Calculated properties

hydroxylated anatase TiO<sub>2</sub>(001) surface (4.7 terminal OH/nm²), surface Ti atom (bonded to 5 O, and to F of the adsorbate; 1.7 Å below the adsorbate-free surface's top heavy atom; Ti-O 1.75 to 2.14 Å, Ti-adsorbate F 2.03 Å) beside intact adsorbed MoF6, coverage 0.78 per nm² by HSE06 ΔSCF on r2SCAN+rVV10 geometries (remark: its lab check passed, but had no case like this; the real surface's full reconstruction is left out; its calibration, in a metal, may not carry over; at best metastable, as a reacted form is lower; less sure for a transition metal in a compound) -> Ti 2p3/2 BE (vs. E<sub>vac</sub> of the adsorbate-free surface, one-point calibration to experiment) 463.85 eV